First-principles data

FeCuBr2Cl2 [P1] | r2SCAN+U+rVV10 | Curie-Weiss temperature θ_CW: -19 K
barium silver gallium fluoride (BaAg2GaF8) [P-1] | r²SCAN | net magnetization: 0.00 μ_B/atom